Calculated properties

rutile cell of 16 TiO2 formula units with 1 Ti replaced with B and 1 H inserted interstitially, lowest arrangement found, stress-free, space group P1, the ideal rutile cell's axes a ≤ b | r²SCAN+rVV10 (remark: not checked against measurements; the rutile cell can't hold a distortion that may lower it; undoped rutile TiO2 comes out much too soft; includes local shifts around the defects) | mean polar off-centring of titanium along the a axis: 0.004 angstrom | mean polar off-centring of titanium along the b axis: 0.035 angstrom | average c-axis polar displacement of titanium atoms: 0.023 angstrom